Simulation summary

1. interstitial N near the a-HfO2/a-In3GaZn2O8 interface, 0.6 Å into the amorphous In3GaZn2O8 from interface 2, bonded to 2 O at charge +3, bonded to 2 Hf + 1 In + 1 O at charge -1, Fermi level at the VBM of amorphous In3GaZn2O8, against N2 molecules: HISS (remark: one site in one model; includes a wider rearrangement of the stack; not checked against measurements) formation energy of the defect with charge q = 0 3.65 eV, formation energy of the defect with charge q = -1 6.82 eV
2. HCO adsorbed on Ru(0001) precovered with 2.5 acac per nm², 1.59 nm² cell, acac: acetylacetonate: r2SCAN+rVV10//rev-vdW-DF2 (remark: the same calculation in rev-vdW-DF2 missed its lab check on clean surfaces; an adsorbed state may be short-lived) formation energy w.r.t. CH4(g) + H2O(g) + H2(g) 1.32 eV
3. C2H5 on the methylcyclopentadienyl-modified Rh(111) slab (initial MeCp surface density 1.9 per nm²), 1.57 nm² of surface per periodic cell: optB88-vdW//rev-vdW-DF2 (remark: the same calculation in rev-vdW-DF2 missed its lab check on clean surfaces) reaction energy of formation from gaseous CH4 and gaseous H2 0.93 eV
4. CH3O adsorbed on a (211) iridium surface already carrying 1.6 acetylacetonate groups per square nanometer, 1.82 nm² cell, acac: acetylacetonate: rev-vdW-DF2 (remark: this method missed its lab check on clean surfaces; the layer has a lower arrangement that the search missed; the search may have missed a lower arrangement of the layer) formation energy w.r.t. CH4(g) + H2O(g) + H2(g) 0.34 eV
5. atomic O adsorbed on Mo(321) precovered with 7.8 O per nm², 1.67 nm² cell: optB88-vdW//rev-vdW-DF2 (remark: the same calculation in rev-vdW-DF2 missed its lab check on clean surfaces; the layer rearranges into a higher form than its reference, and a lower one may exist) reaction energy of formation from gaseous H2O and gaseous H2 -1.52 eV
6. a-ZrO2/a-SiO2 interface with a nearby oxygen vacancy, at a depth of 1.4 Å in amorphous SiO2 from interface 2, with 2 Si and 1 Zr nearest neighbors, E_F = E_VBM of a-ZrO2, relative to molecular O2: HSE06 (remark: one site in one model; not converged with the cell's size; not checked against measurements) formation energy of the defect with charge q = -1 10.78 eV
7. Co(CH3CH(CH3)NC(CH2)NCH(CH3)CH3)(iPr-amd) adsorbed on Co/Si-terminated CoSi2(110), iPr-amd: N,N'-diisopropylacetamidinate: optB88-vdW//rev-vdW-DF2 (remark: the same calculation in rev-vdW-DF2 missed its lab check) formation energy relative to Co(s), CH4(g), NH3(g) and H2(g) 12.09 eV
8. Al(CH3)2* on Al/Cu-terminated η2-CuAl(001), Miller indices in the b < c < a setting: RPBE//rev-vdW-DF2 (remark: the same calculation in rev-vdW-DF2 missed its lab check) formation energy relative to Al(s), CH4(g) and H2(g) 1.18 eV